Compound	Symmetry	Case	Theory	Remark	Result
Sr2Pd3	C2/c	Ba atom occupying a Sr lattice site (BaSr), 1 in 12	PBEsol	-	substitutional energy 0.09 eV
YFe4Ni8	C2/m	neutral missing Ni atom (VNi) (14-fold site), 26-atom cell	PBEsol	doubtful: it relaxed to a cell whose proportions differ from the given one's by over 8%	density of states within about 0.4 eV of the Fermi energy 1.085 states/eV per atom; electron spin polarization in an energy window around E_F -43.10 %; net spin magnetization integrated over the cell 26.27 μ_B; largest on-site spin moment 2.408 μ_B
(001) MgB2C2 surface	Pnnm	9.7 Å film	HSE06	-	specific surface energy 2.68 J/m^2
Na2AgAsS4	I-4	-	r2SCAN+rVV10	-	hole eff. mass (directional harmonic avg.) 1.180 mₑ
TaNb4Cu4Si4	I4/m	-	LDA (VWN)	-	density of states within about 0.4 eV of the Fermi energy 0.333 states/eV per atom
(010) In2Ga3N3As2 surface	Cm	7.2 Å film	HSE06	-	calculated direct gap E_g,dir 1.540 eV
Sn9Ge3Si8	C2	-	PET-OMat-S (machine-learned potential)	-	longitudinal sound velocity v_l (polycrystalline) 4.600 km s⁻¹; speed of sound (shear waves, polycrystal) 2.707 km s⁻¹; Debye temperature (elastic) 295.5 K
Pd3Cu3In2	Pmmm	Ag atom occupying a Pd lattice site (AgPd) (site 2 of 3), 1 in 12	GAM	doubtful: it includes the strain energy of another functional's geometry	substitutional energy 1.23 eV